Calculated properties

Mg3ZnO2S2 [Pmm2] by mBEEF (remark: doubtful: the cell and its end members may not have kept one structure) => mixing energy relative to Mg₂OS and Zn₂OS in the Pmmn structure -33.14 meV atom⁻¹
MgZn₃O₂S₂ [Pmm2, no. 25] by WC (remark: doubtful: it includes the strain energy of another functional's geometry) => mixing energy relative to Mg₂OS and Zn₂OS in the Pmmn structure -43.48 meV atom⁻¹